DFT results

rhombohedral Ti3LiP4 (R-3m) was studied in anisotropic Eliashberg theory in PBEsol, where its Tc (aniso. Eliashberg) equals 2.4 K. Within anisotropic Eliashberg theory in PBEsol, rhombohedral ZnRh3Ac2 (R-3m) is found to have a Tc (aniso. Eliashberg) of 0.4 K. MgInBiH (P4/nmm) was studied in anisotropic Eliashberg theory in PBEsol, where its Tc (aniso. Eliashberg) equals 4.0 K. cubic AlZnPtLi (F-43m) was studied in anisotropic Eliashberg theory in PBEsol, where its Tc (aniso. Eliashberg) equals 0.1 K. Within anisotropic Eliashberg theory in PBEsol, TiAs2S2 (R-3m) is found to have a Tc (aniso. Eliashberg) of 0.0 K. cubic Ir4MgY (F-43m) was studied in anisotropic Eliashberg theory in PBEsol, where its Tc (aniso. Eliashberg) equals 10.9 K. orthorhombic Pd3NaH2 (Cmmm) was studied in anisotropic Eliashberg theory in PBEsol, where its Tc (aniso. Eliashberg) equals 0.3 K. Within anisotropic Eliashberg theory in PBEsol, TaPt2 (Immm) is found to have a Tc (aniso. Eliashberg) of 0.3 K. Within anisotropic Eliashberg theory in PBEsol, L12 Au3Ag (Pm-3m) is found to have a Tc (aniso. Eliashberg) of 0.0 K. Within anisotropic Eliashberg theory in PBEsol, hexagonal Ga2Sr (P6/mmm) is found to have a Tc (aniso. Eliashberg) of 0.3 K. Within anisotropic Eliashberg theory in PBEsol, cubic PdLiSb (F-43m) is found to have a Tc (aniso. Eliashberg) of 1.0 K. rhombohedral Au3CuNa2 (R-3m) was studied in anisotropic Eliashberg theory in PBEsol, where its Tc (aniso. Eliashberg) equals 0.0 K.